PET-OMAD-S (machine-learned potential) predicts that NbMoCuAl3 (R3m) has a bulk modulus of 157 GPa.

TASK predicts that ZnSnO3 (Amm2) (remark: doubtful) has a hole mass (harmonic mean over directions) of 1.580 m_e.

DFT-PBEsol predicts that MgHgZn2S4 (I-42m) has a hole mass (harmonic mean over directions) of 0.390 m_e, a shear modulus (Hill average) of 23.87 GPa, a Young's modulus (Hill average) of 64.09 GPa, an elastic constant C11 of 84.15 GPa and an elastic constant C12 of 57.51 GPa.

DFT-PBEsol gives IrPt2Fe (#47) (remark: not the ground state) a Poisson's ratio (Hill average) of 0.322, a longitudinal speed of sound in a polycrystal of 4.698 km/s, a transverse speed of sound in a polycrystal of 2.408 km/s and an elastic Debye temperature of 333.1 K.